Crystal  Symmetry  System  Method  Remark  Result
initially unpassivated iridium (100) surface with sulfur adsorbed to an areal density of 0.9 atoms/nm²  -  1.18 nm² supercell  RPBE//r²SCAN+rVV10  r2SCAN+rVV10 missed its lab check on level shifts  work function 5.32 eV; change in work function from the unmodified surface -0.08 eV
zinc-blende GaAs  -  pair made of Mg replacing Ga and O replacing As, charge -2, atom: O with 2 Ga at 1.92 Å and 1 Mg at 1.99 Å, part of the defect  r²SCAN ΔSCF  such values missed their lab check; one k-point can split like atoms by about 0.3 eV  core-level O 1s binding-energy shift (relative to O on As's site at charge +1) -1.35 eV; initial-state part of the O 1s shift (relative to O on As's site at charge +1) -1.69 eV; final-state (screening) part of the O 1s shift (relative to O on As's site at charge +1) 0.34 eV
HCOO adsorbed on the MeCp-precovered Rh(211) surface (1.7 MeCp/nm²)  -  supercell area of 1.78 nm²  rev-vdW-DF2  the layer has a lower arrangement that the search missed  net Bader charge on the adsorbate -0.59 e; work function change on adsorption -0.01 eV; highest harmonic wavenumber of the adsorbate 2916 cm-1
the second intermediate in the aqueous cleavage of the Si-O bond of Si(OSiH3)(OH)F-OSiH3 (a cluster model of SiO2) by HF2⁻ with NH4⁺  -  3 further explicit waters, etchant at 1 mol/L, its parts already together, associative path; at this point: adduct  B3LYP-D4/C-PCM  -  Si-O distance (bond to the leaving group) 1.881 Å
acid hydrolysis of the Si–N bond of SiF2-NH in the SiF2NH(SiH2NH)3 ring (silicon nitride cluster model) with H3O⁺ in aqueous solution  -  extra explicit waters: 3, etchant: 1 M, mechanism: associative, path: alternative to the lowest found  r²SCAN-D4/SMD//B3LYP-D4  this method missed its lab check; a structure keeps a stray imaginary mode; ωB97M-V's Si-N barriers are far below those from measured etch rates  Gibbs energy barrier at 25 °C (largest rise from the reactants or any minimum reached first) 57.0 kJ/mol
interstitial-type H defect near the interface of an orthorhombic Hf0.5Zr0.5O2(100) layer on non-crystalline SiO2  -  depth 6.2 Å in o-Hf0.5Zr0.5O2 (from interface 2), 1 O neighbours at q = +1, 1 Hf + 1 Zr neighbours at q = -1  r2SCAN meta-GGA  one site in one model; the H stays a proton, with its electrons on the stack's own atoms; its depth differs with its charge; the same calculation in HSE06 missed its lab check  effective correlation energy U (charge 0) -2.69 eV
mono-F-terminated Si(100)-(2×1) (one F bonded to each dimer atom)  -  etch step (*Si)2(*SiF)GeF → the surface without it + GeF2(g) (GeF2 leaving, with its neighbour's F; Ge in place of the reacting Si atom), 1.18 nm² supercell  r²SCAN+rVV10  the saddle covers only part of the step  Ge-F distance at the transition state (a bond that the reaction forms) 3.64 Å; Si-F distance at the transition state (a bond that the reaction breaks) 1.58 Å; Ge-Si distance at the transition state (a bond that the reaction breaks, shortest of 3) 2.51 Å; Ge-Si distance at the transition state (a bond that the reaction breaks, longest of 3) 3.74 Å; lower bound on the transition state's imaginary frequency 92 cm-1
InF3(01-12) slab  -  ligand transfer F* + Zn(CH3)2 → CH3* + ZnF(CH3), which hands CH3 to a top In atom (originally bonded to 6 F), 1.17 nm² supercell  ωB97M-V//r²SCAN+rVV10  not checked against measurements; the product has a lower form  reaction energy (from the separated reactants to the separated products) 0.90 eV; desorption energy of the gaseous product 2.21 eV
luzonite-type Ga3AlAs4  -  Ru replacing Al, alloy with an ordered atomic arrangement  r2SCAN meta-GGA  -  Bader charge of the Ru atom (defect charge +1) 0.14 e; Bader charge of the Ru atom (defect charge 0) 0.12 e; Bader charge of the Ru atom (defect charge -2) 0.04 e
alpha-quartz SiO2  P3221  P on Si's site next to Sn on Si's site, in its lowest form at each charge  HSE06 hybrid DFT  not checked against measurements  lowest principal value of the elastic dipole (positive if it expands the crystal) (charge +1, Fermi level at the valence band top) -4.4 eV; middle principal value of the elastic dipole (positive if it expands the crystal) (charge +1, Fermi level at the valence band top) 1.1 eV; highest principal value of the elastic dipole (positive if it expands the crystal) (charge +1, Fermi level at the valence band top) 3.6 eV
wet-etch step in which HF in water breaks the Zr-O bond of the ZrO2 cluster model Zr(OH)3-OZr(OH)3  -  1 further explicit water, 1 mol/L etchant, metal-first pathway (the new group binds the metal first)  LC-ωPBE-D3(BJ)/SMD//B3LYP-D4  this method missed its lab check; no saddle was found, so a constrained structure stands in for it; includes the metal's uptake of water; the metal may hold too few waters; forms with a further bridge, which can be much lower, were left out  Gibbs energy of the third transition state relative to the separated reactants (Zr-O breaks, 25 °C) -22.0 kJ/mol
bixbyite In2O3  Ia-3, cubic  Pb replacing In, indium site of C2 point symmetry, charge q = +1, scattering from mobile carriers omitted, [defect] = 1 × 10²⁶ m⁻³  HSE06 (partly with r²SCAN force constants) + T-matrix and Boltzmann transport  the same calculation in r2SCAN missed its lab check on dopants that give free carriers; the defect's scattering is probably a little low  lattice thermal conductivity at 300 K (free paths limited by boundaries to 20 nm) 3.61 W/(m K); lattice thermal conductivity at 300 K (free paths limited by boundaries to 100 nm) 5.83 W/(m K); lattice thermal conductivity at 300 K (free paths limited by boundaries to 1000 nm) 9.56 W/(m K)